Task: estimate the r²SCAN+U shifted to the HSE06 gap result for AgHgNiF₆ (C2/c, no. 15).
Answer: refractive index at long wavelengths 1.83, electronic permittivity 3.34, refractive index at 589 nm 2.02, birefringence at long wavelengths 0.168, birefringence at 589 nm 0.313 and onset of direct absorption at 1 per μm 2.34 eV

Task: estimate the r²SCAN+rVV10 shifted to the HSE06 gap result for diindium pentatelluride (In₂Te₅) (I4/m, no. 87).
Answer: refractive index at long wavelengths 3.55, electronic permittivity 12.6, refractive index at 589 nm 4.85, birefringence at long wavelengths 0.705, birefringence at 589 nm 1.522 and onset of direct absorption at 1 per μm 1.62 eV

Task: estimate the r²SCAN+rVV10 shifted to the HSE06 gap result for NaOsBr₅ (C2/c, no. 15).
Answer: refractive index at long wavelengths 2.47, electronic permittivity 6.10, refractive index at 589 nm 2.63, birefringence at long wavelengths 0.135, birefringence at 589 nm 0.481 and onset of direct absorption at 1 per μm 1.33 eV

Task: estimate the r²SCAN+rVV10 shifted to the HSE06 gap result for CsRbSnF₄ (I4mm, no. 107).
Answer: refractive index at long wavelengths 1.61, electronic permittivity 2.59, refractive index at 589 nm 1.64, birefringence at long wavelengths 0.054, birefringence at 589 nm 0.068 and Abbe number 26